Crystal & Space group & System & experiment & Functional & Calculated lowest direct bandgap [eV] \\
\hline
CdZnTe2 & R3m & -3.6% biaxial strain in the (0001) plane, other dimensions held & - & HSE06@PBE & 1.500 \\
Ba2SrZr3O9 & Amm2 & on the lattice of Ba2SrTi3O9 & - & DFT (PBE) & 3.464 \\
wurtzite CdSe & - & - & band gap 1.74 eV (300 K) & revPBE & 0.686 \\
hafnium titanium oxide (HfTiO$_{4}$) & Pmmn, orthorhombic & - & - & HSE06 hybrid DFT & 3.776 \\